BaTeS2 (Imm2, no. 44), p-type conduction / r²SCAN+SOC (remark: The undoped crystal's own electrons and holes change the coefficient by 10 μV/K or more up to 10¹⁸ per cm³ at 900 K, and the second set's often at heavier doping and lower temperature too. Those values hang on the gap, and on giving electrons and holes the same relaxation time. r2SCAN usually makes a gap too narrow. HSE06 gives these bands a gap of 1.64 eV) / highest power factor over relaxation time (with a coefficient of at least 100 microvolt per K, 600 K): 11 ×10¹⁰ W/(m K² s)
ordered Hg0.25Cd0.75Te (P-4m2, no. 115), electrons in the conduction band / r²SCAN+SOC (remark: The undoped crystal's own electrons and holes change the coefficient by 10 μV/K or more up to 10¹⁸ per cm³ at 900 K, and the second set's often at heavier doping and lower temperature too. Those values hang on the gap, and on giving electrons and holes the same relaxation time. r2SCAN usually makes a gap too narrow. HSE06 gives these bands a gap of 0.84 eV) / highest power factor over relaxation time (300 K): 0.88 ×10¹⁰ W/(m K² s) / highest power factor over relaxation time (600 K): 2.5 ×10¹⁰ W/(m K² s) / highest power factor over relaxation time (900 K): 4.6 ×10¹⁰ W/(m K² s)
Ba7In2Se6F8 (C2/m, no. 12), p-type conduction / r²SCAN+SOC / highest power factor over relaxation time (300 K): 4.2 ×10¹⁰ W/(m K² s) / highest power factor over relaxation time (600 K): 6.5 ×10¹⁰ W/(m K² s) / highest power factor over relaxation time (900 K): 9.2 ×10¹⁰ W/(m K² s)
TiGeTe4 (Cmc21), holes / HSE06+SOC / highest power factor over relaxation time (with a coefficient of at least 100 microvolt per K, 300 K): 3.3 ×10¹⁰ W/(m K² s)
CdGa2SnAs4 (I-42m), electrons / HSE06+SOC / highest power factor over relaxation time (with a coefficient of at least 100 microvolt per K, 600 K): 2.2 ×10¹⁰ W/(m K² s) / highest power factor over relaxation time (with a coefficient of at least 100 microvolt per K, 900 K): 4.7 ×10¹⁰ W/(m K² s)
Y2Hf2O7 pyrochlore, electrons in the conduction band / HSE06+SOC / highest power factor over relaxation time (300 K): 3.2 ×10¹⁰ W/(m K² s) / highest power factor over relaxation time (600 K): 8.5 ×10¹⁰ W/(m K² s) / highest power factor over relaxation time (900 K): 14 ×10¹⁰ W/(m K² s)
AlPO4 (I-4, no. 82), electrons in the conduction band / HSE06+SOC / highest power factor over relaxation time (300 K): 3.1 ×10¹⁰ W/(m K² s) / highest power factor over relaxation time (600 K): 8.8 ×10¹⁰ W/(m K² s) / highest power factor over relaxation time (900 K): 16 ×10¹⁰ W/(m K² s)
Ag6SeSF2 (P1, no. 1), electrons in the conduction band / r²SCAN+SOC (remark: The undoped crystal's own electrons and holes change the coefficient by 10 μV/K or more up to 10¹⁸ per cm³ at 900 K, and the second set's often at heavier doping and lower temperature too. Those values hang on the gap, and on giving electrons and holes the same relaxation time. r2SCAN usually makes a gap too narrow. HSE06 gives these bands a gap of 1.28 eV) / highest power factor over relaxation time (300 K): 3.9 ×10¹⁰ W/(m K² s) / highest power factor over relaxation time (600 K): 12 ×10¹⁰ W/(m K² s) / highest power factor over relaxation time (900 K): 22 ×10¹⁰ W/(m K² s)